First-principles data

* hydroxylated monoclinic ZrO2 (-111) facet with 4.5 μ-OH groups per nm², surface Zr atom (bonded to 6 O, and to As of the adsorbate; 1.6 Å below the adsorbate-free surface's top heavy atom) beside intact adsorbed AsH3, coverage 0.75 per nm²: r²SCAN on r²SCAN+rVV10 geometries ground-state q_Bader(Zr) 2.61 e, Bader charge of Zr with the core hole (hole charge included) 2.65 e